HSE06 hybrid DFT run on quartz (SiO₂) in P3₂21, F_O–V_O center, net spin 0 μB at charge +1 and 1 μB at charge 0 (remark: one vibration describes it poorly; such values missed their lab check) finished: mean number of phonons emitted (Huang–Rhys factor) on relaxing in charge state +1 from the charge 0 geometry = 42, effective vibrational quantum ħΩ at charge +1 along the generalized coordinate Q between charge states +1 and 0 = 46 meV, mean number of phonons emitted (Huang–Rhys factor) on relaxing in charge state 0 from the charge +1 geometry = 61, effective vibrational quantum ħΩ at charge 0 along the generalized coordinate Q between charge states +1 and 0 = 36 meV, emission linewidth at 0 K for hole capture by the 0 charge state = 0.62 eV
HISS run on 4H-SiC, Ge_Si–Hᵢ center, on the quasi-cubic site of Si, net spin 0 μB at charge +1 and 1 μB at charge 0, in a metastable form at charge +1 (remark: one charge is never the lowest (negative U); one vibration describes it poorly; such values missed their lab check) finished: mean number of phonons emitted (Huang–Rhys factor) on relaxing in charge state +1 from the charge 0 geometry = 22, effective vibrational quantum ħΩ at charge +1 along the generalized coordinate Q between charge states +1 and 0 = 139 meV, effective vibrational quantum ħΩ at charge 0 along the generalized coordinate Q between charge states +1 and 0 = 76 meV